Simulation summary

Q: What does DFT-PBEsol give for U2Pt2Sn intermetallic [#127] (+1.5% [100]/[001] shear strain)?
A: The magnetic moment is 0.73 Bohr magnetons per atom.

Task: estimate the r2SCAN+rVV10 result for MoHf2Se4Te2 [#187] (in the W2MoSe4Te2 lattice).
Answer: mean nearest-neighbour distance 2.641 Å and mean distance between the hafnium site and the 6 closest atoms 2.612 Å

Q: What does DFT-PBEsol give for Tl4CdHgTe4 [P2/m] (remark: without LO-TO splitting)?
A: The ω_max(Γ) is 213 cm-1.

Task: estimate the r2SCAN+SOC result for lithium bismuth oxide (Li3BiO4) [#217].
Answer: V/N 10.2 Å^3/atom